Computed values

We ran DFT-PBE on tetragonal Zn3Ca3B2N6 (I4mm) (remark: doubtful: the cell and its end members may not have kept one structure) and found that its alloy formation enthalpy from the P4/mmm parent compounds Ca3BN3 and Zn3BN3 is 25.71 meV per atom.